Calculated properties

| Formula | Space group | System | Theory | Remark | Result |
|---|---|---|---|---|---|
| near-interface Ga-O bond in amorphous SiO2/β-Ga2O3(-201) | - | 0.0 Å into the β-Ga2O3 from interface 1, total charge 0, reaction: Ga-O + NH3 → Ga-NH2 + H-O | HISS | one path at one site in one model; an end point may not be fully relaxed; more than one step, with one saddle converged; the path dips below its start; not checked against measurements | ΔE‡ (forward) 0.72 eV |
| the gas-phase dissociative ionization e⁻ + Pt(CO)3(SMe2) → Pt(CO)2(SMe2) + CO⁺ + 2 e⁻ | - | - | r²SCAN-D4//ωB97X-D3(BJ) | not checked against measurements | 0 K thermochemical limit for the reaction 14.75 eV |
| initially bare α-Al2O3(1-102), after replacing 4.1 O per nm² by S | - | reaction O(surface) + H2S(g) → S(surface) + H2O(g), 1.22 nm² surface cell | HSE06//r²SCAN+rVV10 | not checked against measurements | average reaction energy from zero to this coverage 0.65 eV; mean energy change of the reaction on going from 1.6 nm⁻² to this coverage 0.70 eV |
| initially bare Si(100), with buckled dimers (p(2×2)), then modified (added H: 6.8 per nm²) | - | recoil ejection of H from the surface, kick along the outward normal to the H atom, which has 1 H-Si bond to the surface and is outermost, 1.18 nm² cell at 0 K, one trajectory after a recoil of 3.707 eV | r²SCAN molecular dynamics | - | H restoring force (t = 2.13 fs) 2.88 eV/Å; H restoring force (t = 4.92 fs) 2.37 eV/Å; H restoring force (t = 9.08 fs) 0.81 eV/Å; H restoring force (t = 15 fs) 0.34 eV/Å |
| gaseous SnMe2Br2 | - | name: dibromodimethyltin | G0W0@ωB97X-D3(BJ)//ωB97X-D3(BJ) | not checked against measurements | binding energy of occupied level 2, counted from the highest, with levels of like energy grouped 10.4 eV; binding energy of occupied level 3, counted from the highest, with levels of like energy grouped 10.7 eV; binding energy of occupied level 4, counted from the highest, with levels of like energy grouped 11.8 eV; binding energy of occupied level 5, counted from the highest, with levels of like energy grouped 11.9 eV; binding energy of occupied level 6, counted from the highest, with levels of like energy grouped 14.9 eV; binding energy of occupied level 7, counted from the highest, with levels of like energy grouped 16.0 eV |
| Hf0.5Zr0.5O2:Sn (Pca2₁, Sn on 6.25% of cation sites) | - | ε_biax = +2%, (111) film, one Hf15Zr15Sn2O64 SQS, monodomain, axes: 1 long, 3 along P (P = 0 in fluorite) | DFT-r2SCAN | not checked against measurements | elastic constant C44 84 GPa; elastic constant C55 49 GPa; elastic constant C66 102 GPa |
| baddeleyite-type hafnium(IV) oxide | - | La_{Hf}-Sc_{Hf}, charge -1, spin 1/2, about C1 symmetry, nucleus: Hf with 7 O at 2.01 to 2.32 Å, 2.07 Å from the atom with the most spin | r²SCAN on HSE06 geometries | this charge is never the stable one | Voronoi spin population of the atom -0.014 electrons |
| silanol-terminated SiO2(101) in the α-cristobalite structure, αOH = 4.9 OH/nm² (single silanols only) | - | reaction O-Zr(NMe2)3* + OH → O-Zr(NMe2)2(NMeCH2)* + H2O (hydrogen abstraction by a radical; following O-H* + Zr(NMe2)4 → O-Zr(NMe2)3* + HNMe2; the grafted Zr is bonded to one O and one OH of the surface), 1.63 nm² surface cell | ωB97M-V//r²SCAN+rVV10 | not checked against measurements; the starting surface has a lower form | energy change on going from the separated reactants to the separated products -1.26 eV; E(adsorbed products) − E(separated reactants), before desorption -1.47 eV; energy cost of desorbing the gaseous product from the surface 0.21 eV |
| amorphous multicomponent oxide with In, Ga and Zn cations in a mole ratio of 5:1:6 | - | O atom (bonded to 2 In and 2 Zn; 3.95 Å from the defect) at interstitial H (charge -1; as H on metal; nearest metals In at 1.8 Å, In at 1.9 Å, In at 2.8 Å, Ga at 3.1 Å and In at 3.5 Å) | DFT-r2SCAN | not checked against measurements; a learned potential made the glass; usually not the lowest form at this charge; includes a lasting rearrangement of the glass; without the cell's charged background, about 0.2 eV higher per unit of positive charge; with the core hole its sign may differ | O 1s BE shift (initial state only) vs. mean O BE of the defect-free film 0.04 eV; O 1s binding energy shift in the initial-state approximation, relative to the same atom without the defect 0.04 eV |
| In2O3 (Ia-3) with Se on 3.12% of the In sites (9.5×10²⁰ cm⁻³) | - | periodic array of neutral dopants, site beside 6 O, at the undoped r2SCAN lattice, site symmetry 1, no spin-orbit coupling | HSE06 on r²SCAN geometries | not checked against measurements; another form is close in energy, and other methods may prefer it | EF − EC (rigid-band approximation, undoped host at the same electron concentration) 1.201 eV; rigid-band DOS at EF of the host at the same n-type carrier concentration 1.5e+21 per eV per cm³ |
| diamond-cubic germanium | Fd-3m | Vac_{Ge}-Vac_{Ge}, most stable geometry for each charge state | DD-r²SCAN | the spin is unsure | defect relaxation volume in charge state -3 at EF = E_VBM -27.1 Å^3; relaxation volume in charge state -3 with the Fermi level at the conduction band minimum -50.4 Å^3; minimum dE_f/dε over defect orientations for biaxial tensile strain in the (001) plane, q = -3, EF at the VBM 145 meV/%; biaxial strain coefficient of the defect formation energy ((001) plane, tensile positive), highest value over all orientations, charge state -3, Fermi energy at the valence-band edge 199 meV/%; minimum ∂E_form/∂ε over orientations, uniaxial tension along [110] with lateral relaxation, charge state -3, Fermi level at Ev 54 meV/%; formation energy change per unit tensile strain under [110] uniaxial stress, highest value over orientations, q = -3, EF at the valence band maximum 141 meV/% |
| amorphous Ga2O3 | - | Ga atom (bonded to 5 O; 3.31 Å from the defect) at an O vacancy holding one H (charge +1; as H on metal; the missing O was bonded to 3 Ga; nearest metals Ga at 1.9 Å, Ga at 2.2 Å, Ga at 2.6 Å, Ga at 2.7 Å and Ga at 2.9 Å) | HSE06 on r²SCAN geometries | such values missed their lab check; a learned potential made the glass | ⁷¹Ga quadrupole coupling constant (C_Q) 10.7 MHz |
| HCOOH* → HCO* + OH* on CO-precovered Mo(321) (9.0 CO/nm²) | - | surface cell area 1.11 nm² | harmonic transition-state theory on rev-vdW-DF2 | this method missed its lab check on clean surfaces' barriers; the layer rearranges into a higher form than its reference, and a lower one may exist; the layer has a lower arrangement that the search missed; the barrier may be too high, as the path starts above the reactants' lowest state; the search may have missed a lower arrangement of the layer | log10(k_rev/s⁻¹) at 300 °C, per site at unit coverages -1.6 |
| amorphous indium-gallium oxide (1:5 In:Ga) | - | Ga atom (bonded to 4 O; to 5 O without the defect; 2.24 Å from the defect) at an O vacancy holding one H (charge +1; as H on metal; the missing O was bonded to 3 Ga; nearest metals Ga at 2.0 Å, Ga at 2.1 Å, Ga at 2.2 Å, In at 3.5 Å and In at 3.7 Å) | DFT-r2SCAN | such values missed their lab check; a learned potential made the glass; the sign means little, as η is near 1 | ⁷¹Ga quadrupole coupling constant (C_Q) 19.5 MHz; EFG asymmetry parameter η 0.96 |
| reactant complex of the gas-phase abstraction Ru(cod)(CO)3 + H → Ru(cyclo[CH2CH2CHCHCH2CHCHCH])(CO)3 + H2 | - | doublet; cod: 1,5-cyclooctadiene | r²SCAN-D4//ωB97X-D3(BJ) | not checked against measurements | enthalpy at 298 K with respect to the infinitely separated reactants -107.3 kJ/mol |
| CCCHC(C)O on Rh(100) | - | - | optB88-vdW//rev-vdW-DF2 | the same calculation in rev-vdW-DF2 missed its lab check | formation energy w.r.t. CH4(g) + H2O(g) + H2(g) 6.38 eV |